| Formula | Symmetry | System | Functional | Result |
|---|---|---|---|---|
| monoclinic Al₂GeO₄(OH)₂ | C2/c, No. 15 | - | r²SCAN | rms atomic displacement of aluminum per Cartesian direction at 298 K 0.062 angstrom; rms atomic displacement of germanium per Cartesian direction at 298 K 0.055 angstrom; rms atomic displacement of oxygen per Cartesian direction at 298 K 0.072 angstrom; rms atomic displacement of hydrogen per Cartesian direction at 298 K 0.166 angstrom |
| cubic NaSrRhH₆ | F-43m, No. 216 | - | r²SCAN | rms atomic displacement of sodium per Cartesian direction at 0 K 0.074 angstrom; rms atomic displacement of strontium per Cartesian direction at 0 K 0.043 angstrom; rms atomic displacement of rhodium per Cartesian direction at 0 K 0.039 angstrom; rms atomic displacement of hydrogen per Cartesian direction at 0 K 0.143 angstrom |
| monoclinic Sr₈PtSi₂O₁₄ | C2, No. 5 | - | r²SCAN | maximum phonon frequency 981 cm⁻¹; frequency of the highest longitudinal optical (LO) mode at the Γ point 977 cm⁻¹ |
| trigonal MgCdTe₂ | P3m1, No. 156 | hole carriers | HSE06+SOC | Seebeck coefficient (1e+18 cm⁻³ doping, 900 K) 678 μV K⁻¹; Seebeck coefficient (1e+19 cm⁻³ doping, 900 K) 480 μV K⁻¹; Seebeck coefficient (1e+20 cm⁻³ doping, 900 K) 284 μV K⁻¹; Seebeck coefficient (1e+21 cm⁻³ doping, 900 K) 108 μV K⁻¹ |